We ran PBE+D3(BJ) on an ultrathin sheet of TiSeTe in P3m1 (1 layer) and found that its density of states within about 0.2 eV of the Fermi level is 0.447 states/eV per atom. We ran DFT-PBEsol on Au$_2$Cu in P$\bar{3}$m1 and found that its density of states within about 0.2 eV of the Fermi level is 0.281 states/eV per atom and its mean Fermi velocity is 11.49 10⁵ m/s. When the (100) surface of FeCoB2 in I-4m2 (7.3 Å film) is calculated with DFT (r2SCAN), the density of states within about 0.2 eV of the Fermi level is 0.500 states/eV per atom, the spin polarisation near the Fermi level is -21.35 % and the largest spin moment on one atom is 2.211 μB. We ran DFT (LDA) on a (111) slab of NaTl-type LiZn (10.5 Å film) (remark: doubtful) and found that its density of states within about 0.2 eV of the Fermi level is 0.339 states/eV per atom. When a (010) slab of TaWMo$_2$ in Cmm2 (4.6 Å film) is calculated with DFT (r2SCAN), the density of states within about 0.2 eV of the Fermi level is 0.981 states/eV per atom. When the (100) surface of TiNiAl2 in I4/mmm (4.3 Å film) is calculated with DFT-PBE, the density of states within about 0.2 eV of the Fermi level is 1.127 states/eV per atom. We ran DFT-PBEsol on a (11-20) film of BeZrB (about 8 Å thick (on the ordered crystal's own axes), with Ga for the outermost Be) and found that its density of states within about 0.2 eV of the Fermi level is 0.498 states/eV per atom. We ran DFT (LDA) on the (100) surface of TiGaSb in Fdd2 (5.3 Å film) and found that its density of states within about 0.2 eV of the Fermi level is 0.803 states/eV per atom.